formula & space group & case & functional & remark & result \\
\hline
CuNi2TeO6 & No. 1 & - & r2SCAN+U and HSE06 & - & electronic permittivity 4.48; ionic permittivity 6.12; refractive index 2.12; birefringence 0.079; reflectance below the gap 0.128; electronic polarisability 13.5 Å³ per formula unit \\
FePd2O6 & No. 162 & - & r2SCAN+rVV10 & - & rms displacement at 298 K (Fe, c) 0.121 Å; rms displacement at 298 K (Fe, perpendicular to c) 0.062 Å; rms displacement at 298 K (Pd, c) 0.105 Å; rms displacement at 298 K (Pd, perpendicular to c) 0.054 Å; rms displacement at 298 K (O, c) 0.111 Å; rms displacement at 298 K (O, perpendicular to c) 0.077 Å \\
LaDy3S6 & No. 11 & - & r²SCAN & 4f levels left out & energy above hull 0.0 meV/atom; density 5.67 g/cm³ \\
CoGaV3Se8 & No. 160 & T = 300 K & r²SCAN & - & frequency below which heat is carried (50%) 43 cm-1; frequency below which heat is carried (90%) 70 cm-1 \\
SrCaSi2P4 & No. 82 & - & r²SCAN & signs depend on the cell's orientation & Pockels coefficient (r63) -4.35 pm/V; Pockels coefficient (r41) -1.64 pm/V; Pockels coefficient (r13) 1.21 pm/V; Pockels coefficient (r51) 0.38 pm/V \\
GeSi3O8 & P3221 & - & r²SCAN & - & band edge's slope at 300 K (conduction edge at a fixed lattice) -0.53 meV/K; band edge's zero point shift (conduction edge at a fixed lattice) -281 meV; band edge's shift at 300 K (conduction edge at a fixed lattice) -377 meV \\
RbVCl3 & No. 194 & - & r2SCAN+U+rVV10 & - & mean phonon frequency (Rb) 58 cm-1; mean phonon frequency (V) 215 cm-1; mean phonon frequency (Cl) 173 cm-1 \\
Rb2CoSe2 & No. 72 & - & r2SCAN+rVV10 and HSE06 & - & static dielectric constant 6.8 \\